According to HSE06 on r²SCAN geometries, a metal with a share of the trapped electrons at an O vacancy (charge 0) in InGaZnO4 (amorphous) (remark: such values missed their lab check; a learned potential made the glass; some sites may ionize in a larger cell; some sites include a lasting rearrangement of the glass) has a size of the quadrupole coupling C_Q of ⁷¹Ga (mean over the 7 sites where it's bonded to 4 O) of 20.8 MHz.
According to r²SCAN, the nearest metal to an H on metal at an O vacancy holding one H (charge -1; with two electrons trapped on metals) in amorphous InGaZnO_x (In/Ga/Zn molar ratio 2/3/1) (remark: such values missed their lab check; a learned potential made the glass; most sites may ionize in a larger cell; some sites include a lasting rearrangement of the glass; most sites are probably less stable than at charge +1) has a mean absolute ⁷¹Ga quadrupolar coupling constant C_Q over 6 sites where that atom is Ga of 20.8 MHz, an absolute ⁷¹Ga C_Q (lowest of 6 sites where that metal is Ga) of 14.3 MHz, a maximum magnitude of C_Q(⁷¹Ga) over 6 such Ga sites of 37.6 MHz and a standard deviation (1σ) of the magnitude of the ⁷¹Ga quadrupolar coupling constant C_Q over 6 sites where that atom is Ga of 9.0 MHz.
According to HSE06 on r²SCAN geometries, the nearest metal to an H on metal at an O vacancy holding one H (charge +1) in amorphous Ga-Zn oxide (Ga:Zn = 5:1) (remark: such values missed their lab check; a learned potential made the glass; some sites include a lasting rearrangement of the glass) has a mean absolute ⁷¹Ga quadrupolar coupling constant C_Q over 6 sites where that atom is Ga of 21.2 MHz, an absolute ⁷¹Ga C_Q (lowest of 6 sites where that metal is Ga) of 12.9 MHz, a maximum magnitude of C_Q(⁷¹Ga) over 6 such Ga sites of 28.1 MHz and a standard deviation (1σ) of the magnitude of the ⁷¹Ga quadrupolar coupling constant C_Q over 6 sites where that atom is Ga of 6.0 MHz.
According to LAK on r²SCAN geometries, the nearest metal to an H on metal at an O vacancy holding two H (charge 0) in amorphous indium gallium oxide with an atomic In:Ga ratio of 1:1 (remark: such values missed their lab check; a learned potential made the glass; some sites include a lasting rearrangement of the glass) has a mean absolute ⁷¹Ga quadrupolar coupling constant C_Q over 6 sites where that atom is Ga of 20.1 MHz, an absolute ⁷¹Ga C_Q (lowest of 6 sites where that metal is Ga) of 12.3 MHz, a maximum magnitude of C_Q(⁷¹Ga) over 6 such Ga sites of 31.1 MHz and a standard deviation (1σ) of the magnitude of the ⁷¹Ga quadrupolar coupling constant C_Q over 6 sites where that atom is Ga of 6.5 MHz.
At the HSE06 on r²SCAN geometries level, the nearest metal to an H on metal at an O vacancy holding one H (charge +1) in amorphous In-Ga-Zn oxide (In:Ga:Zn = 1:1:2) (remark: such values missed their lab check; a learned potential made the glass; some sites include a lasting rearrangement of the glass) shows a maximum magnitude of C_Q(⁷¹Ga) over 5 such Ga sites of 18.7 MHz and a standard deviation (1σ) of the magnitude of the ⁷¹Ga quadrupolar coupling constant C_Q over 5 sites where that atom is Ga of 2.4 MHz.
At the r²SCAN level, a metal with a share of the trapped electrons at an O vacancy holding one H (charge -1; with two electrons trapped on metals) in amorphous In-Ga-Zn oxide (In:Ga:Zn = 1:3:6) (remark: such values missed their lab check; a learned potential made the glass; some sites may ionize in a larger cell; some sites aren't minima in HSE06; some sites include a lasting rearrangement of the glass; most sites are probably less stable than at charge +1) shows a mean absolute ⁷¹Ga quadrupolar coupling constant C_Q over 7 sites where that atom is Ga of 21.9 MHz, an absolute ⁷¹Ga C_Q (lowest of 7 sites where that metal is Ga) of 17.3 MHz, a maximum magnitude of C_Q(⁷¹Ga) over 7 such Ga sites of 30.1 MHz and a standard deviation (1σ) of the magnitude of the ⁷¹Ga quadrupolar coupling constant C_Q over 7 sites where that atom is Ga of 4.1 MHz.